- amorphous InGaZnO4, Ga atom (neighbours O at 1.79, 1.84, 1.87 and 1.92 Å; nearest metal Ga at 3.16 Å; 2.33 Å from the defect) at interstitial H (charge +1; as a hydroxyl; nearest metals Ga at 2.3 Å, In at 2.7 Å, In at 2.8 Å, Ga at 2.8 Å and In at 3.0 Å): LAK ΔSCF on r2SCAN geometries (remark: not checked against measurements; a learned potential made the glass; without the cell's charged background, about 0.2 eV higher per unit of positive charge) core-level Ga 2p binding-energy shift (relative to its element's mean in the defect-free film) 0.32 eV